compound & symmetry & system & functional & remark & ¹⁷⁷Hf isotropic hyperfine parameter a$_{iso}$ [MHz] & ¹⁷⁷Hf anisotropic hyperfine parameter b (A∥ = a + 2b) [MHz] \\
\hline
monoclinic hafnium oxide & P2$_1$/c, monoclinic & (N$_{\mathrm{O}}$–Nb$_{\mathrm{Hf}}$) defect complex, charge -1, spin 1/2, on the O site with 4 Hf at a mean 2.20 Å, about C1 symmetry, nucleus: Hf with 7 O at 2.05 to 2.25 Å, 3.44 Å from the atom with the most spin & r2SCAN on HSE06 geometries & hardly checked against measurements for such a metal; the isotropic part lacks core polarization & 14.4 & -0.32 \\